Computed values

Task: estimate the PBEsol+U+D4 result for BaCaOS (#186).
Answer: static dielectric constant κ 9.8

Task: estimate the PBEsol result for BeZn₂S₃ (#44).
Answer: static dielectric constant κ 8.6

Q: What does PBEsol give for MgCdZn₃O₅ (#44) (remark: doubtful)?
A: The static dielectric constant κ is 10.2.

Task: estimate the PBEsol result for MgCdSn2P4 (I-4) (remark: doubtful).
Answer: static dielectric constant κ 13.5

Q: What does PBEsol give for Zn₈SeTe₇ (#111) (remark: doubtful)?
A: The static dielectric constant κ is 11.5.

Task: estimate the PBEsol result for CsHS (#11) (remark: doubtful: two programs disagree under PBEsol).
Answer: static dielectric constant κ 12.9

Q: What does PBEsol give for Sc3CuO6 (P-1) (+3% biaxial strain in the (010) plane) (remark: doubtful)?
A: The static dielectric constant κ is 22.6.

Task: estimate the PBEsol result for Rb₄H₂O₂BrCl (#6).
Answer: static dielectric constant κ 7.0